DFT results

Q: What does Hartree-Fock give for LiAgAl2Sn2Se8 (Imm2) (remark: doubtful: it includes the strain energy of another functional's geometry)?
A: The energy relative to the composition-weighted average of AgAlSnSe4 and LiAlSnSe4 in their Imma forms is 3.683 meV atom⁻¹.